Calculated properties

formula & system & method & remark & lg(k_upper / s⁻¹) at 100 °C, one-step unimolecular decomposition, sum over channels & lg(k_upper / s⁻¹) at 200 °C, one-step unimolecular decomposition, sum over channels & lg(k_upper / s⁻¹) at 300 °C, one-step unimolecular decomposition, sum over channels & lg(k_upper / s⁻¹) at 400 °C, one-step unimolecular decomposition, sum over channels & T at which k_uni,max = 0.01 s⁻¹ (upper bound, all one-step unimolecular decomposition channels) [°C] \\
\hline
gaseous CH2CNCCH & 10 Pa in 100 Pa of N2 & unimolecular rate theory on CCSD(T)//PBE0-D3(BJ) & the same calculation in ωB97M-V missed its lab check on main-group rates; faster routes may be missing & -29.0 & -19.1 & -12.8 & -8.5 & 660 \\
gaseous CH2CCHNCH2 & 10 Pa in 100 Pa of N2 & unimolecular rate theory on r2SCAN-D4//PBE0-D3(BJ) & the same calculation in ωB97M-V missed its lab check on main-group rates; faster routes may be missing & -15.9 & -9.0 & -4.7 & -1.8 & 390 \\